We ran Boltzmann equation in PET-MAD, on a structure that the potential relaxed and DFT didn't, with Sc's mass set to 88.9 on La3ScO6 in Ia-3 (temperature: 300, mass of: Sc, mass: 88.9) and found that its relative coherence contribution to the lattice thermal conductivity at 300 K (BTE, machine-learned potential, mass of one element modified) is 19.92 %, its relative contribution of four-phonon processes to the scattering of heat-carrying modes at 300 K, from the Boltzmann transport equation with a machine-learned potential and one element's atomic mass modified is 3.3 %, its Λ50 at 300 K (phonon BTE, MLIP, mass of one element changed) is 34.8 nm, its phonon BTE thermal conductivity in the a direction at 300 K from an ML potential with a modified mass for one atomic species is 2.95 W m⁻¹ K⁻¹, its lattice thermal conductivity along the b axis at 300 K from the Boltzmann transport equation using a machine-learning potential with the atomic mass of one element changed is 2.95 W m⁻¹ K⁻¹ and its c-axis κL at 300 K (MLIP, phonon BTE, one element's mass modified) is 2.95 W m⁻¹ K⁻¹.